First-principles data

MoSnS2Te2 (No. 164), in the unit cell of ZrSnS2Te2 / r2SCAN+rVV10 (remark: doubtful) / density of states within about 0.2 eV of the Fermi level: 0.500 states/eV per atom
InAt (No. 225) / DFT (LDA) / elastic constant C44: 3.48 GPa / Poisson's ratio (Hill average): 0.311 / longitudinal speed of sound in a polycrystal: 2.209 km/s / transverse speed of sound in a polycrystal: 1.156 km/s / elastic Debye temperature: 112.9 K
sodium titanium chloride NaTi2Cl6 (No. 162) / SevenNet-0 (machine-learned potential) / elastic constant C44: 5.14 GPa / Poisson's ratio (Hill average): 0.405 / longitudinal speed of sound in a polycrystal: 2.966 km/s / transverse speed of sound in a polycrystal: 1.187 km/s / elastic Debye temperature: 138.2 K
MgHg5S6 (C222) / DFT-PBEsol / bulk modulus: 59 GPa